compound & space group & system & theory & remark & result \\
\hline
cubic InP & F-43m & Tc at the In position, in its lowest form at each charge & HSE06 & a charge isn't stable at this strain & CTL (+2/+1) referenced to the valence band edge, cell volume changed hydrostatically by -1.5% -0.011 eV; Fermi level above E$_V$ at which the stable charge state changes between +2 and +1, with -2% biaxial strain in the (001) plane -0.084 eV; Fermi level above E$_V$ at which the stable charge state changes between +2 and +1, with +2% biaxial strain in the (001) plane -0.057 eV; defect level E(+2/+1) − E$_v$, uniaxially stressed along [110] to -1% strain -0.039 eV \\
diamond cubic Si & - & pair made of Pt at a substitutional site and Se at a substitutional site, in its lowest form at each charge & HSE06 & the spin is unsure & CTL (+1/0) referenced to the valence band edge, cell volume changed hydrostatically by -1.5% 0.708 eV; CTL (+1/0) referenced to the valence band edge, cell volume changed hydrostatically by +1.5% 0.719 eV; charge transition level ε(+1/0) relative to the VBM at -2% biaxial strain in the (001) plane, most favorable defect orientation 0.551 eV; charge transition level ε(+1/0) relative to the VBM at +2% biaxial strain in the (001) plane, most favorable defect orientation 0.474 eV; ε(+1/0) − E$_{VBM}$ for the lowest-energy orientation under [110] uniaxial stress at -1% strain 0.604 eV; ε(+1/0) − E$_{VBM}$ for the lowest-energy orientation under [110] uniaxial stress at +1% strain 0.678 eV \\
ZB GaAs & - & pair made of Sn at the Ga position and a Ga vacancy, in its lowest form at each charge & HSE06 & - & CTL (0/-1) referenced to the valence band edge, cell volume changed hydrostatically by -1.5% 0.271 eV; CTL (0/-1) referenced to the valence band edge, cell volume changed hydrostatically by +1.5% 0.306 eV; charge transition level ε(0/-1) relative to the VBM at +2% biaxial strain in the (001) plane, most favorable defect orientation 0.208 eV; ε(0/-1) − E$_{VBM}$ for the lowest-energy orientation under [110] uniaxial stress at -1% strain 0.220 eV; ε(0/-1) − E$_{VBM}$ for the lowest-energy orientation under [110] uniaxial stress at +1% strain 0.269 eV \\
4H-SiC & P63mc & N on C's site next to P on C's site, in its lowest form at each charge & HSE06 & its two charges lie on unlike sites or axes; not checked against measurements & CTL (+1/0) referenced to the valence band edge, cell volume changed hydrostatically by -1.5% 2.670 eV; CTL (+1/0) referenced to the valence band edge, cell volume changed hydrostatically by +1.5% 2.626 eV; Fermi level above E$_V$ at which the stable charge state changes between +1 and 0, with -2% biaxial strain in the (001) plane 2.654 eV; ε(+1/0) − E$_{VBM}$ for the lowest-energy orientation under [100] uniaxial stress at -1% strain 2.592 eV; ε(+1/0) − E$_{VBM}$ for the lowest-energy orientation under [100] uniaxial stress at +1% strain 2.578 eV \\
m-HfO$_2$ & - & pair made of Nb at the Hf position and H in an interstitial position, in its lowest form at each charge & HSE06 & the supercell may bias an open shell's anisotropy; not checked against measurements & CTL (0/-1) referenced to the valence band edge, cell volume changed hydrostatically by -1.5% 4.323 eV; CTL (0/-1) referenced to the valence band edge, cell volume changed hydrostatically by +1.5% 4.205 eV; Fermi level above E$_V$ at which the stable charge state changes between 0 and -1, with -2% biaxial strain in the (001) plane 4.441 eV; Fermi level above E$_V$ at which the stable charge state changes between 0 and -1, with +2% biaxial strain in the (001) plane 4.107 eV; defect level E(0/-1) − E$_v$, uniaxially stressed along [100] to -1% strain 4.322 eV; defect level E(0/-1) − E$_v$, uniaxially stressed along [100] to +1% strain 4.187 eV \\
β-Si$_3$N$_4$ & P6$_3$/m & pair made of Al at the Si position and C at the N position, in its lowest form at each charge & HSE06 & the supercell may bias an open shell's anisotropy; not checked against measurements & CTL (+1/0) referenced to the valence band edge, cell volume changed hydrostatically by -1.5% 0.212 eV; CTL (+1/0) referenced to the valence band edge, cell volume changed hydrostatically by +1.5% 0.232 eV; Fermi level above E$_V$ at which the stable charge state changes between +1 and 0, with -2% biaxial strain in the (001) plane 0.219 eV; Fermi level above E$_V$ at which the stable charge state changes between +1 and 0, with +2% biaxial strain in the (001) plane 0.260 eV; ε(+1/0) − E$_{VBM}$ for the lowest-energy orientation under [100] uniaxial stress at -1% strain 0.235 eV; ε(+1/0) − E$_{VBM}$ for the lowest-energy orientation under [100] uniaxial stress at +1% strain 0.249 eV \\
w-AlN & - & pair made of Be at the Al position and Ti at the Al position, in its lowest form at each charge & HSE06 & its two charges lie on unlike sites or axes; not checked against measurements & CTL (+1/0) referenced to the valence band edge, cell volume changed hydrostatically by -1.5% 0.345 eV; CTL (+1/0) referenced to the valence band edge, cell volume changed hydrostatically by +1.5% 0.463 eV; Fermi level above E$_V$ at which the stable charge state changes between +1 and 0, with -2% biaxial strain in the (001) plane 0.512 eV; Fermi level above E$_V$ at which the stable charge state changes between +1 and 0, with +2% biaxial strain in the (001) plane 0.265 eV; ε(+1/0) − E$_{VBM}$ for the lowest-energy orientation under [100] uniaxial stress at -1% strain 0.428 eV; ε(+1/0) − E$_{VBM}$ for the lowest-energy orientation under [100] uniaxial stress at +1% strain 0.374 eV \\
wurtzite GaN & P63mc & Cd on Ga's site next to Mg on Ga's site, in its lowest form at each charge & HSE06 & the pair may not be bound; not checked against measurements & CTL (-1/-2) referenced to the valence band edge, cell volume changed hydrostatically by -1.5% 1.163 eV; CTL (-1/-2) referenced to the valence band edge, cell volume changed hydrostatically by +1.5% 1.146 eV; Fermi level above E$_V$ at which the stable charge state changes between -1 and -2, with -2% biaxial strain in the (001) plane 1.026 eV; Fermi level above E$_V$ at which the stable charge state changes between -1 and -2, with +2% biaxial strain in the (001) plane 1.136 eV; ε(-1/-2) − E$_{VBM}$ for the lowest-energy orientation under [100] uniaxial stress at -1% strain 1.093 eV; ε(-1/-2) − E$_{VBM}$ for the lowest-energy orientation under [100] uniaxial stress at +1% strain 1.139 eV \\
HfSiO$_4$ & I4$_1$/amd & pair made of Al at the Si position and a Si antisite on the Hf site, in its lowest form at each charge & HSE06 & the supercell may bias an open shell's anisotropy; not checked against measurements & CTL (-1/-2) referenced to the valence band edge, cell volume changed hydrostatically by -1.5% 5.817 eV; CTL (-1/-2) referenced to the valence band edge, cell volume changed hydrostatically by +1.5% 5.312 eV; Fermi level above E$_V$ at which the stable charge state changes between -1 and -2, with -2% biaxial strain in the (001) plane 6.296 eV; Fermi level above E$_V$ at which the stable charge state changes between -1 and -2, with +2% biaxial strain in the (001) plane 4.840 eV; ε(-1/-2) − E$_{VBM}$ for the lowest-energy orientation under [100] uniaxial stress at -1% strain 5.731 eV; ε(-1/-2) − E$_{VBM}$ for the lowest-energy orientation under [100] uniaxial stress at +1% strain 5.413 eV \\
cubic diamond (C) & - & O–vacancy pair, in its lowest form at each charge & HSE06 & - & CTL (+1/0) referenced to the valence band edge, cell volume changed hydrostatically by -1.5% 1.715 eV; CTL (+1/0) referenced to the valence band edge, cell volume changed hydrostatically by +1.5% 1.741 eV; charge transition level ε(+1/0) relative to the VBM at +2% biaxial strain in the (001) plane, most favorable defect orientation 1.597 eV; ε(+1/0) − E$_{VBM}$ for the lowest-energy orientation under [110] uniaxial stress at -1% strain 1.720 eV; ε(+1/0) − E$_{VBM}$ for the lowest-energy orientation under [110] uniaxial stress at +1% strain 1.684 eV \\
ordered Hf$_{0.5}$Zr$_{0.5}$O$_2$ & Pc & pair made of La at the Zr position and N at the O position, an ordered alloy, in its lowest form at each charge & HSE06 & the supercell may bias an open shell's anisotropy; its two charges lie on unlike sites or axes; a charge isn't stable at this strain; not checked against measurements & CTL (+1/0) referenced to the valence band edge, cell volume changed hydrostatically by -1.5% 1.834 eV; defect level E(+1/0) − E$_v$, uniaxially stressed along [100] to -1% strain 1.882 eV \\
rhombohedral perovskite LaAlO$_3$ & - & pair made of Hf at the Al position and Sr at the La position, in its lowest form at each charge & HSE06 & rough, as the host's stress is far from linear; the supercell may bias an open shell's anisotropy; not checked against measurements & CTL (+1/0) referenced to the valence band edge, cell volume changed hydrostatically by -1.5% 0.089 eV; CTL (+1/0) referenced to the valence band edge, cell volume changed hydrostatically by +1.5% 0.123 eV; Fermi level above E$_V$ at which the stable charge state changes between +1 and 0, with +2% biaxial strain in the (001) plane 0.108 eV; ε(+1/0) − E$_{VBM}$ for the lowest-energy orientation under [100] uniaxial stress at -1% strain 0.028 eV; ε(+1/0) − E$_{VBM}$ for the lowest-energy orientation under [100] uniaxial stress at +1% strain 0.097 eV \\